According to DFT (PBE), YSb7 (yttrium antimonide) [Pm-3m] (wavelength: 532, thickness: 10) has a minimum principal-axis plasma energy ħω_p,min of 6.34 eV and a hyperbolic bandwidth of 0.00 eV.